Computed values

praseodymium (Pr) in P6₃/mmc, No. 194 by DFT-PBEsol (remark: doubtful) → unit-cell parameter a 3.114 Å, mean nearest-neighbour distance 3.114 Å, min. internuclear distance 3.114 Å
ordered TiSnS₂.₅Te₁.₅ in Pm, No. 6, chlorine-for-sulfur substitution (site 4 of 5), 20% Cl by PBE+D3(BJ) → unit-cell parameter a 6.618 Å, lattice parameter b 3.652 Å, unit-cell edge length c 12.24 Å, average distance from the dopant site to its 3 nearest neighbors 2.767 Å, relative change in volume per atom 3.812 %
HfTiNi2Sn2 in Pmn21, In substituting for Sn (next to 4 Hf, 4 Ni and 2 Ti), 1 in 8 by DFT-PBE → unit-cell parameter a 4.279 Å, lattice parameter b 8.535 Å, unit-cell edge length c 6.057 Å, average distance from the dopant site to its 10 nearest neighbors 2.870 Å, relative change in volume per atom 0.320 %
Ge₅Sn₇ in Cm, No. 8 by DFT-PBEsol → unit-cell parameter a 22.66 Å, lattice parameter b 4.355 Å, unit-cell edge length c 7.197 Å, angle β between the conventional lattice vectors a and c 90.05 degrees